DFT results

Formula; Space group; Case; Functional; Remark; Mean phonon-defect scattering rate (2 THz) [ns⁻¹]; Mean phonon-defect scattering rate (3 THz) [ns⁻¹]; Mean phonon-defect scattering rate (4 THz) [ns⁻¹]; Mean phonon-defect scattering rate (6 THz) [ns⁻¹]; Mean phonon-defect scattering rate (8 THz) [ns⁻¹]; Mean phonon-defect scattering rate (12 THz) [ns⁻¹]
3C-silicon carbide; F-43m, no. 216; Y incorporated on the Si sublattice (Y_Si), charge state -1, free-carrier scattering neglected, defect concentration 1 × 10²⁰ cm⁻³; r2SCAN + T-matrix and Boltzmann transport; "this method missed its lab check on dopants that give free carriers; the defect's scattering is probably a little low"; 1.2; 16; 540; 110; 100; 68